crystal  space group  functional  heat of formation [eV per atom]  measured
sodalite-type Al₆Cd₄O₁₂Te  -  r2SCAN  -2.55  -
marcasite-type RuP₂  -  r2SCAN  -0.69  -
CaLaMg2Si2  P4mm  r2SCAN  -0.50  -
Pt₂YCa₅  P1̄  r2SCAN  -0.65  -
PdLi₂Si₃  P6₃/mmc  r2SCAN  -0.39  -
HfGeTe  P4/nmm  r2SCAN+rVV10  -0.78  -
tetragonal Ba2YCu3O6  P4/mmm  r2SCAN  -2.13  -
Rb2NiF6  Fm-3m  r2SCAN  -2.50  -
Ir3Sn3B  P-62m  r2SCAN  -0.07  -
Ir₂Y₂I  P6̄m2  PBE  -0.89  -
In₂Ni  I4/mcm  r2SCAN  -0.14  -
WOS₂  C222₁  r2SCAN+D4  -0.92  -
BaGePoO₆  P312  r2SCAN+rVV10  -1.77  -
Ni₃Si  I4/mmm  r2SCAN  -0.39  Ni3Si (β', cubic, Pm-3m): formation enthalpy -35.5 kcal/mol
RhBiTe  P2₁3  r2SCAN  -0.42  -
WZnS₄  I4̄  r2SCAN+rVV10  -0.54  -